| formula | symmetry | experimental value | theory | E_f [eV per atom] |
|---|---|---|---|---|
| cubic HfO2 | Fm-3m, #225 | HfO2 (phase not stated): formation enthalpy -1110 kJ/mol, or -3.85 eV/atom | r²SCAN | -3.76 |